First-principles data

At the rev-vdW-DF2 level, the band of the bend of OH bonded to two Zr (the lower in wavenumber of 2 such; 2 modes per cell) at the reacting site before the step O-H* + HfCl4 → O-HfCl3* + HCl on hydroxylated (-111) surface of monoclinic ZrO2 with 4.5 bridging OH groups per nm² (1.3 nm² cell) (remark: not checked against measurements) shows an infrared intensity (per cell, field normal to the surface) of 70 km/mol.